Computed values

Calculations on the etch step (*C)2(*CH)CH + CF3(g) → (*C)2(*CH)C• + CHF3(g) (CF3• taking H) on diamond(100)-(2×1):H, one H per dimer carbon atom (1.01 nm² cell) with r²SCAN+rVV10 yield a C-H distance at the transition state (a bond that the reaction forms) of 1.42 Å, a C-H distance at the transition state (a bond that the reaction breaks) of 1.30 Å and a lower bound on the transition state's imaginary frequency of 1319 cm-1.
Calculations on the reaction In(CH3)3(g) + H* → In(CH3)2* + CH4(g) (exchange with a surface group; the molecule's C atom bonds to the surface group's H atom, and the rest of the molecule stays on the surface) at a surface In atom on H-covered InN(0001) (H on three top atoms in four, 1.30 nm² cell) with r²SCAN+rVV10 (remark: a carrier lies partly on the slab's underside; other bonds change too) yield a C-H distance at the transition state (a bond that the reaction forms) of 1.52 Å, a In-C distance at the transition state (a bond that the reaction breaks) of 2.38 Å, a In-H distance at the transition state (a bond that the reaction breaks) of 2.01 Å and a lower bound on the transition state's imaginary frequency of 1135 cm-1.